PET-MAD-S 1.6 (machine-learned potential) gives Ga4Al3N3As4 (space group R3m) (remark: without LO-TO splitting) a top zone-centre optical mode of 704 cm^-1. PBEsol predicts that vacancy-ordered double perovskite Cs2TeI6 (uniaxially strained by -1% along [111]) (remark: without LO-TO splitting) has a top zone-centre optical mode of 163 cm^-1. PBEsol predicts that Al3PAsSb (space group Cm) (remark: without LO-TO splitting) has a top zone-centre optical mode of 413 cm^-1. PBEsol gives PbCdSe2 (space group P3m1) (remark: without LO-TO splitting) a top zone-centre optical mode of 180 cm^-1.